First-principles data

a learned potential, in random cells that it relaxed and DFT didn't gives W3TeS5 [C2/m, No. 12] (pair: S Te) an ordering energy by a learned potential, in cells that it relaxed and DFT didn't of 4 meV per atom.
a learned potential, in random cells that it relaxed and DFT didn't predicts that CdGa7Al7PbAs16 [C2] (pair: Cd Ga) has an ordering energy by a learned potential, in cells that it relaxed and DFT didn't of 1 meV per atom.
a learned potential, in random cells that it relaxed and DFT didn't predicts that V4Os [I4/m] has an ordering energy by a learned potential, in cells that it relaxed and DFT didn't of 55 meV per atom.
a learned potential, in random cells that it relaxed and DFT didn't gives Cr2TiO5 [C2/c, No. 15] (pair: Cr Ti) an ordering energy by a learned potential, in cells that it relaxed and DFT didn't of -12 meV per atom.